{"formula": "amorphous InGaZnO4 quenched at 3 K/ps", "case": "In atom (bonded to 5 O; to 6 O without the defect; 3.10 Å from the defect) at interstitial H (charge +1; as a hydroxyl; nearest metals Ga at 2.3 Å, Ga at 2.6 Å, In at 2.8 Å, In at 3.1 Å and In at 3.1 Å)", "xc": "DFT-r2SCAN", "remark": "not checked against measurements; a learned potential made the glass; without the cell's charged background, about 0.2 eV higher per unit of positive charge; with the core hole its sign may differ", "In 1s binding energy shift in the initial-state approximation, relative to the In mean in the pristine film [eV]": 0.19, "initial-state In 1s core-level binding energy shift relative to the same atom in the defect-free structure [eV]": 0.30}
{"formula": "amorphous InZnO_x (In/Zn = 2/1)", "case": "In atom (bonded to 5 O; 2.54 Å from the defect) at an O vacancy holding two H (charge +2; as one H on metal and a hydroxyl; the missing O was bonded to 4 In; nearest metals In at 2.1 Å, In at 2.2 Å, In at 2.7 Å, In at 3.1 Å and In at 3.5 Å)", "xc": "DFT-r2SCAN", "remark": "not checked against measurements; a learned potential made the glass; without the cell's charged background, about 0.2 eV higher per unit of positive charge; with the core hole its sign may differ", "In 1s binding energy shift in the initial-state approximation, relative to the In mean in the pristine film [eV]": 0.29, "initial-state In 1s core-level binding energy shift relative to the same atom in the defect-free structure [eV]": 0.55}
{"formula": "amorphous mixed oxide of indium, gallium and zinc in the atomic proportions 10:1:1", "case": "In atom (with a share of the trapped electrons; neighbours O at 2.10, 2.19, 2.30, 2.37 and 2.59 Å; nearest metal In at 2.90 Å; 1.7 Å from the defect) at an O vacancy (charge 0; the missing O was bonded to 2 In and 1 Ga; nearest metals In at 1.7 Å, In at 1.8 Å, Ga at 2.2 Å, In at 3.6 Å and Zn at 3.8 Å)", "xc": "DFT-r2SCAN", "remark": "not checked against measurements; a learned potential made the glass; it may ionize in a larger cell; with the core hole its sign may differ", "In 1s binding energy shift in the initial-state approximation, relative to the In mean in the pristine film [eV]": 0.15, "initial-state In 1s core-level binding energy shift relative to the same atom in the defect-free structure [eV]": 0.50}
{"formula": "amorphous mixed oxide of indium, gallium and zinc in the atomic proportions 2:1:1", "case": "In atom (with a share of the trapped electrons; neighbours O at 2.16, 2.16, 2.24 and 2.48 Å; nearest metal In at 2.73 Å; 2.77 Å from the defect) at interstitial H (charge -1; as a hydroxyl; nearest metals In at 2.7 Å, In at 2.8 Å, In at 2.9 Å, Ga at 2.9 Å and Ga at 2.9 Å)", "xc": "DFT-r2SCAN", "remark": "not checked against measurements; a learned potential made the glass; metals trap two of the electrons, and in HSE06 such forms are almost never as stable as charge +1; includes a lasting rearrangement of the glass; without the cell's charged background, about 0.2 eV higher per unit of positive charge; with the core hole its sign may differ", "In 1s binding energy shift in the initial-state approximation, relative to the In mean in the pristine film [eV]": 0.52, "initial-state In 1s core-level binding energy shift relative to the same atom in the defect-free structure [eV]": 0.42}
{"formula": "amorphous mixed oxide of indium, gallium and zinc in the atomic proportions 4:2:3", "case": "In atom (bonded to 4 O and 1 H; to 5 O without the defect; 2.09 Å from the defect) at an O vacancy holding two H (charge 0; as two H on metals; the missing O was bonded to 2 In and 2 Ga; nearest metals Ga at 1.7 Å, Ga at 2.2 Å, In at 2.4 Å, In at 2.4 Å and Zn at 3.6 Å)", "xc": "DFT-r2SCAN", "remark": "not checked against measurements; a learned potential made the glass; with the core hole its sign may differ", "In 1s binding energy shift in the initial-state approximation, relative to the In mean in the pristine film [eV]": 0.19, "initial-state In 1s core-level binding energy shift relative to the same atom in the defect-free structure [eV]": 0.12}
{"formula": "amorphous In-Ga-Zn oxide (In:Ga:Zn = 5:1:6)", "case": "In atom (bonded to 5 O; 2.67 Å from the defect) at interstitial H (charge -1; as a hydroxyl; nearest metals In at 2.6 Å, In at 2.7 Å, In at 2.7 Å, Zn at 2.8 Å and Ga at 2.9 Å)", "xc": "DFT-r2SCAN", "remark": "not checked against measurements; a learned potential made the glass; metals trap two of the electrons, and in HSE06 such forms are almost never as stable as charge +1; includes a lasting rearrangement of the glass; without the cell's charged background, about 0.2 eV higher per unit of positive charge; with the core hole its sign may differ", "In 1s binding energy shift in the initial-state approximation, relative to the In mean in the pristine film [eV]": 0.02, "initial-state In 1s core-level binding energy shift relative to the same atom in the defect-free structure [eV]": 0.02}
{"formula": "amorphous mixed oxide of indium, gallium and zinc in the atomic proportions 3:1:1", "case": "In atom (with a share of the trapped electrons; neighbours O at 2.15, 2.21, 2.27 and 2.28 Å; nearest metal In at 2.80 Å; 1.74 Å from the defect) at an O vacancy (charge 0; the missing O was bonded to 3 In; nearest metals In at 1.7 Å, In at 2.0 Å, In at 2.6 Å, Zn at 3.3 Å and In at 3.6 Å)", "xc": "DFT-r2SCAN", "remark": "not checked against measurements; a learned potential made the glass; with the core hole its sign may differ", "In 1s binding energy shift in the initial-state approximation, relative to the In mean in the pristine film [eV]": 0.39, "initial-state In 1s core-level binding energy shift relative to the same atom in the defect-free structure [eV]": 0.28}
{"formula": "amorphous In-Zn oxide (In:Zn = 1:1)", "case": "In atom (with a share of the trapped electrons; neighbours O at 2.17, 2.20, 2.21, 2.21 and 2.37 Å; nearest metal In at 2.87 Å; 4.89 Å from the defect) at interstitial H (charge -1; as a hydroxyl; nearest metals Zn at 2.5 Å, Zn at 2.6 Å, Zn at 2.7 Å, In at 2.8 Å and Zn at 3.0 Å)", "xc": "DFT-r2SCAN", "remark": "not checked against measurements; a learned potential made the glass; it may ionize in a larger cell; metals trap two of the electrons, and in HSE06 such forms are almost never as stable as charge +1; includes a lasting rearrangement of the glass; without the cell's charged background, about 0.2 eV higher per unit of positive charge; with the core hole its sign may differ", "In 1s binding energy shift in the initial-state approximation, relative to the In mean in the pristine film [eV]": 0.05, "initial-state In 1s core-level binding energy shift relative to the same atom in the defect-free structure [eV]": 0.31}